According to r²SCAN+U, Mn5O8 in C2/m has a nearest-neighbour bond length d(Mn–O) of 1.85 Å.
At the r²SCAN level, Sr6N3H2Cl in P-3m1 shows a mean atoms-in-molecules (AIM) basin volume for Sr of 19.8 Å³, a mean atoms-in-molecules (AIM) basin volume for N of 22.0 Å³, a mean atoms-in-molecules (AIM) basin volume for H of 17.4 Å³ and a mean atoms-in-molecules (AIM) basin volume for Cl of 31.0 Å³.
At the HSE level, Rb3Tl3CaBr8 in R-3m shows a computed band-gap energy of 4.37 eV.
According to r²SCAN shifted to the HSE06 gap, CsLa(CO3)2 in C2/c has an index of refraction at 589 nm for light polarized 20° from the c-axis of 1.62, a refractive index along the b axis at 589 nm of 1.69 and an index of refraction at 589 nm along a principal axis tilted 41° from a of 1.72.